Computed values

## In2AgSbTe2 [I-4m2]
r²SCAN+rVV10 results
EFG tensor eigenvalue Vzz for Sb: 1.03 ×10²¹ V/m²
EFG asymmetry parameter η at the Sb site: 0.00
Sb quadrupolar coupling constant CQ (absolute value): 13.5 MHz
highest nuclear quadrupole resonance frequency of antimony: 4.05 MHz
EFG tensor eigenvalue Vzz for Te: -28.4 ×10²¹ V/m²
EFG asymmetry parameter η at the Te site: 0.69

## CsLaC2O6 [C2/c]
r²SCAN shifted to the HSE06 gap results
optical absorption edge at 1 μm⁻¹ (direct transitions only): 6.34 eV
theoretical absorption edge offset above Eg: 0.26 eV
optical absorption edge at 10 μm⁻¹ (direct transitions only): 6.82 eV
linear absorption coefficient (direct transitions, 589 nm): 0.00 per μm
limiting efficiency of a 0.5-micrometre-thick solar cell based on the direct absorption spectrum: 0.0 %

## GaPd2Mg [Fm-3m]
r2SCAN results
shear modulus μ: 35.3 GPa
Young's modulus E: 97.5 GPa
Poisson's ratio ν: 0.38
crystallographic density Dx: 8.56 g cm⁻³
hydrostatic bulk modulus: 135 GPa
universal elastic anisotropy (AU): 4.5

## Ga4Pt6La [P-6m2]
r2SCAN results
Ga 4s electron count per atom (filled states): 1.2
occupied Ga 4s band center relative to the Fermi level: -7.33 eV
Ga 4p electron count per atom (filled states): 2.2
occupied Ga 4p band center relative to the Fermi level: -4.26 eV

## VSb2F8 [C2/c]
r²SCAN+U results
E(VB) − E(VB−1) in the spin channel of the valence-band maximum: 0.00 eV

## Ag2SbS3 [Imm2]
r²SCAN+rVV10 results
D(EF): 0.24 per eV per atom

## RhHf6As2 [P-62m]
r2SCAN results
shear modulus μ: 81.7 GPa
Young's modulus E: 206 GPa
Poisson's ratio ν: 0.26
crystallographic density Dx: 12.7 g cm⁻³
hydrostatic bulk modulus: 145 GPa
universal elastic anisotropy (AU): 0.14

## Pr2Ga [Pnma]
r2SCAN results
N_5d(EF) of Pr in states/(eV·Pr atom): 1.04
N_4s(EF) of Ga in states/(eV·Ga atom): 0.037
N_4p(EF) of Ga in states/(eV·Ga atom): 0.36

## PtCa6Sb2 [P-62m]
r²SCAN+rVV10 results
ΔEf: -0.9 eV per atom

## Ba3Zn2B3O9F [Pnma]
r²SCAN shifted to the HSE06 gap results
na(589 nm): 1.73
refractive index n along [010] at λ = 589 nm: 1.73
n (E ∥ c, λ = 589 nm): 1.71

## PtRhY2 [Pmc2_1]
r2SCAN results
imaginary part of the interband dielectric function at 3 eV: 14
imaginary part of the interband dielectric function at 5 eV: 6.9

## Zn4Cu3Pd [P4/mmm]
r2SCAN results
Drude plasma frequency: 8.59 eV
square root of the mean-square Fermi velocity: 11.6 ×10⁵ m/s
interconnect figure of merit ρλ: 7.87 ×10⁻¹⁶ Ω m²
smallest intraband plasma frequency: 8.36 eV
maximum plasma frequency: 8.70 eV
ρλ product along the best axis: 7.65 ×10⁻¹⁶ Ω m²

## In5Pd3Sr2 [Cmc2_1]
r2SCAN results
Bader volume averaged over Sr sites: 18.7 Å^3
Bader volume averaged over Pd sites: 24.9 Å^3
Bader volume averaged over In sites: 24.2 Å^3

## Ti8WBi2 [C2/m]
r2SCAN results
shortest Ti–W distance: 2.47 Å
shortest Ti–Ti bond length: 2.67 Å
shortest Ti–Bi distance: 2.91 Å

## NH4NiWSe4 [P1]
r²SCAN+rVV10 results
Ni quadrupolar coupling constant CQ (absolute value): 55.5 MHz
highest nuclear quadrupole resonance frequency of nickel: 28.0 MHz
EFG tensor eigenvalue Vzz for W: -18.8 ×10²¹ V/m²
EFG asymmetry parameter η at the W site: 0.32

## NaBaBO3 [C2/m]
HSE06 results
theoretical bandgap energy: 5.5 eV

## Sn3NiCa2 [Cm]
r2SCAN results
density of states at the Fermi level with spin-orbit coupling: 0.58 per eV per atom

## CaBi2 [Cmcm]
r²SCAN+rVV10 results
average Ca Bader charge: 1.36 e
average Bi Bader charge: -0.68 e

## AlIn2Y6 [P-62m]
r2SCAN results
Bader volume averaged over Y sites: 21.6 Å^3
Bader volume averaged over In sites: 44.8 Å^3
Bader volume averaged over Al sites: 41.2 Å^3

## Ta12P7 [P-6]
r2SCAN results
400–700 nm absorption cross section per volume of a sphere in water in the small-particle limit: 11 μm²/μm³
700–1350 nm absorption cross section per volume of a sphere in water in the small-particle limit: 3.2 μm²/μm³

## La6As3PS2 [C2/m]
r²SCAN+rVV10 results
theoretical bandgap energy: 0.0 eV

## RhNiLa2Ge4 [Amm2]
r2SCAN results
shortest Ni–Ge distance: 2.34 Å
shortest Rh–Ge distance: 2.43 Å
shortest La–Ge distance: 3.17 Å

## Rb3Dy2ErS6 [C2/m]
r²SCAN+rVV10 shifted to the HSE06 gap results
RI (λ = 589 nm, ⊥ ab plane): 2.17
refractive index n along [010] at λ = 589 nm: 2.28
na(589 nm): 2.28

## Sn2AgCa [Cmcm]
r2SCAN results
Bader volume averaged over Ca sites: 16.4 Å^3
Bader volume averaged over Ag sites: 25.5 Å^3
Bader volume averaged over Sn sites: 32.0 Å^3

## Sn4Pd3IrCa2 [P-4m2]
r2SCAN results
D(EF): 0.42 per eV per atom

## Au3Ba6F [Cmc2_1]
r2SCAN results
ΔEf: -1.1 eV per atom

## Cs3Sb2N3O9F6 [C2/c]
r2SCAN results
Bader volume averaged over Cs sites: 36.5 Å^3
Bader volume averaged over Sb sites: 17.9 Å^3
Bader volume averaged over N sites: 5.8 Å^3
Bader volume averaged over O sites: 16.0 Å^3
Bader volume averaged over F sites: 16.7 Å^3

## KH2PO4 [P21]
r2SCAN results
formation energy relative to the convex hull: 0.0 meV atom⁻¹
cohesive energy per atom: 4.49 eV per atom
crystallographic density Dx: 2.33 g cm⁻³
experiment: KH2PO4 (tetragonal, I-42d): density 2.339 g/cm³ (single crystal)

## SnAlPd2La [P4/nmm]
r2SCAN results
EFG tensor eigenvalue Vzz for La: 3.92 ×10²¹ V/m²
EFG asymmetry parameter η at the La site: 0.00
La quadrupolar coupling constant CQ (absolute value): 19.5 MHz
highest nuclear quadrupole resonance frequency of lanthanum: 4.19 MHz
EFG tensor eigenvalue Vzz for Al: -1.23 ×10²¹ V/m²
EFG asymmetry parameter η at the Al site: 0.00

## ScPd6Sn [P4/mmm]
r2SCAN results
imaginary part of the interband dielectric function at 3 eV: 15
imaginary part of the interband dielectric function at 5 eV: 7.0

## C14H6CaCuN2O8 [P21/c]
r²SCAN+rVV10 shifted to the HSE06 gap results
optical absorption edge at 1 μm⁻¹ (direct transitions only): 3.98 eV
theoretical absorption edge offset above Eg: 0.27 eV
optical absorption edge at 10 μm⁻¹ (direct transitions only): 4.91 eV
linear absorption coefficient (direct transitions, 589 nm): 0.00 per μm
limiting efficiency of a 0.5-micrometre-thick solar cell based on the direct absorption spectrum: 0.1 %

## SnAg2SrSe3S [P1]
r²SCAN+rVV10 results
Bader volume averaged over Ag sites: 21.7 Å^3
Bader volume averaged over Sr sites: 20.4 Å^3
Bader volume averaged over Sn sites: 18.7 Å^3
Bader volume averaged over Se sites: 31.6 Å^3
Bader volume averaged over S sites: 28.5 Å^3